Simulation summary

Task: estimate the PBEsol result for randomly placed Al atoms on Re sites in Al<sub>6</sub>Re in Cmcm, orthorhombic (6.1 defects per 100 lattice sites, i.e. 43% of the Re sublattice) (remark: the perfect host distorts too).
Answer: closest Re···Re contact 4.50 Å, minimum interatomic distance r<sub>min</sub> for Re-Al pairs 2.50 Å and closest Al···Al contact 2.52 Å